Computed values

* gas-phase negative ion formation via e⁻ + IrO4 → IrO3⁻ + O: B2GP-PLYP-D3(BJ)//ωB97X-D3(BJ) (remark: not checked against measurements) thermochemical threshold energy at 0 K -0.03 eV
* reaction AlH3(CO)(g) + e⁻ → AlH3⁻(g) + CO(g): ωB97M-V//ωB97X-D3(BJ) (remark: not checked against measurements) thermochemical threshold energy at 0 K 0.14 eV
* the gas-phase dissociative ionization e⁻ + BHFCl → BHF + Cl⁺ + 2 e⁻: ωB97M-V//ωB97X-D3(BJ) (remark: not checked against measurements) thermochemical threshold energy at 0 K 18.37 eV
* gas-phase ion-pair formation e⁻ + AlMe2(NMe3) → AlMe(NMe3)⁺ + CH3⁻ + e⁻: ωB97M-V//ωB97X-D3(BJ) (remark: not checked against measurements) thermochemical threshold energy at 0 K 8.17 eV
* gas-phase dissociative electron attachment e⁻ + Hf(OMe)4(PH3) → Hf(OMe)3(PH3)⁻ (as loosely held pieces) + OCH3: r²SCAN-D4//ωB97X-D3(BJ) (remark: not checked against measurements) thermochemical threshold energy at 0 K 4.57 eV
* gas-phase dissociative electron attachment e⁻ + GaMe2(tBu) → GaMe(tBu)⁻ + CH3: PBE0-D3(BJ)//ωB97X-D3(BJ) (remark: not checked against measurements) thermochemical threshold energy at 0 K 2.06 eV
* dissociative electron ionisation of an isolated MoO2HCl molecule into MoO2Cl⁺, atomic hydrogen and 2 outgoing electrons: PBE0-D3(BJ)//ωB97X-D3(BJ) (remark: not checked against measurements) thermochemical threshold energy at 0 K 12.21 eV
* gas-phase dissociative ionization e⁻ + MoO2(acac) → MoO2 + acac⁺ (rearranged) + 2 e⁻, acac: acetylacetonato: B2GP-PLYP-D3(BJ)//ωB97X-D3(BJ) (remark: not checked against measurements) thermochemical threshold energy at 0 K 13.69 eV
* gas-phase ion-pair formation e⁻ + AlHMeCl → AlMeCl⁺ + H⁻ + e⁻: B2GP-PLYP-D3(BJ)//ωB97X-D3(BJ) (remark: not checked against measurements) thermochemical threshold energy at 0 K 9.89 eV
* gas-phase dissociative electron attachment e⁻ + BBr3(OMe2) → BBr2(OMe2) + Br⁻: ωB97M-V//ωB97X-D3(BJ) (remark: not checked against measurements) thermochemical threshold energy at 0 K 0.88 eV
* gas-phase negative ion formation via e⁻ + CH2SiH3 → SiH2CH2⁻ + H, parent molecule: silylmethyl radical: r²SCAN-D4//ωB97X-D3(BJ) (remark: not checked against measurements) thermochemical threshold energy at 0 K 2.19 eV
* the gas-phase dissociative ionization e⁻ + InCl2(AsH3) → InCl(AsH3)⁺ + Cl + 2 e⁻: CCSD(T)//ωB97X-D3(BJ) (remark: not checked against measurements) thermochemical threshold energy at 0 K 10.40 eV
* cleavage of the SiH3–vinyl bond upon electron attachment to the isolated molecule to give the SiH3⁻ anion and C2H3: ωB97M-V//ωB97X-D3(BJ) (remark: not checked against measurements) thermochemical threshold energy at 0 K 2.68 eV
* gas-phase dissociative electron attachment e⁻ + InPhCl2 → InCl2 + Ph⁻: B2GP-PLYP-D3(BJ)//ωB97X-D3(BJ) (remark: not checked against measurements) thermochemical threshold energy at 0 K 2.12 eV
* electron-induced heterolytic cleavage CH2(SiH3)2 → SiH3CHSiH3⁺ + H⁻ with isomerization of the cation in the gas phase, parent molecule: 1,3-disilapropane: CCSD(T)//ωB97X-D3(BJ) (remark: not checked against measurements) thermochemical threshold energy at 0 K 9.84 eV
* gas-phase dissociative ionization e⁻ + AlMe(SMe) → AlMe⁺ + SMe + 2 e⁻: CCSD(T)//ωB97X-D3(BJ) (remark: not checked against measurements) thermochemical threshold energy at 0 K 10.14 eV
* gas-phase reaction e + InCl3 → InCl2 + Cl⁺ + 2e: r²SCAN-D4//ωB97X-D3(BJ) (remark: not checked against measurements) thermochemical threshold energy at 0 K 16.63 eV
* gas-phase ion-pair dissociation e⁻ + NbF5(CO) → NbF4(CO)⁺ + F⁻ + e⁻: PBE0-D3(BJ)//ωB97X-D3(BJ) (remark: not checked against measurements) thermochemical threshold energy at 0 K 9.71 eV
* gas-phase dissociative electron attachment e⁻ + PH(iPr) → P(iPr)⁻ + H: ωB97M-V//ωB97X-D3(BJ) (remark: not checked against measurements) thermochemical threshold energy at 0 K 2.45 eV
* gas-phase ion-pair dissociation e⁻ + HCHO → HCO⁺ + H⁻ + e⁻: ωB97M-V//ωB97X-D3(BJ) (remark: not checked against measurements) thermochemical threshold energy at 0 K 11.14 eV
* gas-phase dissociative electron attachment e⁻ + Mo(EtCp)(CO)(NO) → Mo(EtCp)(CO) + NO⁻: ωB97M-V//ωB97X-D3(BJ) (remark: not checked against measurements) thermochemical threshold energy at 0 K 2.90 eV
* gas-phase ion-pair dissociation e⁻ + GeF2Cl → GeF2⁺ + Cl⁻ + e⁻: ωB97M-V//ωB97X-D3(BJ) (remark: not checked against measurements) thermochemical threshold energy at 0 K 9.51 eV
* gas-phase dissociative electron attachment e⁻ + ZrMeCl → ZrMe⁻ + Cl: B2GP-PLYP-D3(BJ)//ωB97X-D3(BJ) (remark: not checked against measurements; a ground state's spin is unsure; spin-contaminated) thermochemical threshold energy at 0 K 4.65 eV
* gas-phase dissociative ionization e⁻ + HfCl(NMe2)3 → Hf(NMe2)3 + Cl⁺ + 2 e⁻: B2GP-PLYP-D3(BJ)//ωB97X-D3(BJ) (remark: not checked against measurements) thermochemical threshold energy at 0 K 18.61 eV
* reaction Fe(CO)3(g) + e⁻ → Fe(CO)2⁻(g) + CO(g): CCSD(T)//ωB97X-D3(BJ) (remark: not checked against measurements; spin-contaminated; a ground state's spin is unsure) thermochemical threshold energy at 0 K 0.52 eV
* gas-phase dissociative ionization e⁻ + HfCl3(OMe) → HfCl2(OMe) + Cl⁺ + 2 e⁻: B2GP-PLYP-D3(BJ)//ωB97X-D3(BJ) (remark: not checked against measurements) thermochemical threshold energy at 0 K 18.21 eV
* dissociative electron ionisation of an isolated SiFBrI molecule into SiFI⁺, atomic bromine and 2 outgoing electrons: CCSD(T)//ωB97X-D3(BJ) (remark: not checked against measurements) thermochemical threshold energy at 0 K 11.51 eV
* gas-phase dissociative electron attachment e⁻ + GaMe2(NHMe) → GaMe2 + NHMe⁻: ωB97M-V//ωB97X-D3(BJ) (remark: not checked against measurements) thermochemical threshold energy at 0 K 3.27 eV
* gas-phase negative ion formation via e⁻ + BF2(OH) → BF(OH)⁻ + F: PBE0-D3(BJ)//ωB97X-D3(BJ) (remark: not checked against measurements) thermochemical threshold energy at 0 K 6.45 eV
* gas-phase reaction e + RuHF2 → RuF2 + H⁺ + 2e: PBE0-D3(BJ)//ωB97X-D3(BJ) (remark: not checked against measurements) thermochemical threshold energy at 0 K 15.91 eV
* gas-phase ion-pair formation e⁻ + WF5(OEt) → WF4(OEt)⁺ + F⁻ + e⁻: r²SCAN-D4//ωB97X-D3(BJ) (remark: not checked against measurements) thermochemical threshold energy at 0 K 9.48 eV
* the gas-phase dissociative ionization e⁻ + CoCl(NH2) → Co(NH2)⁺ + Cl + 2 e⁻: B2GP-PLYP-D3(BJ)//ωB97X-D3(BJ) (remark: not checked against measurements; an electronic state is unsure) thermochemical threshold energy at 0 K 11.80 eV